{"formula": "W2HfTa", "sg": "No. 225", "xc": "HSE", "formation energy from the elements [eV per atom]": 0.11}
{"formula": "SnGe5Se12", "sg": "C2", "xc": "MACE-MPA-0+D3(BJ) (machine-learned potential)", "volume per atom [Å³/atom]": 28.6}
{"formula": "HfCdN2", "sg": "No. 156", "xc": "r2SCAN+D3(BJ)-ATM", "lowest Γ-point phonon frequency excluding acoustic modes (imaginary reported as negative) [cm^-1]": 64.49, "relative permittivity ε_r (electronic contribution, averaged over directions)": 8.153, "mean long-wavelength refractive index": 2.855}
{"formula": "C14H10N4Te4", "sg": "No. 2", "case": "under 1 GPa", "xc": "r2SCAN+D3(BJ)", "volume per atom [Å³/atom]": 11.9}
{"formula": "BaCuSb", "sg": "P63/mmc", "xc": "vdW-DF-cx", "volume per atom [Å³/atom]": 28.2}
{"formula": "Fe3LaGe2", "sg": "No. 194", "case": "FM state", "xc": "DFT-LDA", "remark": "doubtful: the result may owe much to the strain of another method's geometry", "maximum site-projected spin moment [μB]": 2.455}
{"formula": "MoCuAl2", "sg": "P4/mmm", "case": "-1.2% biaxial strain in the (100) plane", "xc": "DFT-LDA", "N(E) within ~0.2 eV of E_F [states/eV per atom]": 0.625, "average Fermi velocity [10⁵ m/s]": 3.372, "E_strain [meV/atom]": 2.778, "mean in-plane stress (negative in compression) [GPa]": -2.820}
{"formula": "PbNa2Ge2Te4", "sg": "No. 12", "xc": "GGA-PBEsol", "formation energy from the elements [eV per atom]": -0.39}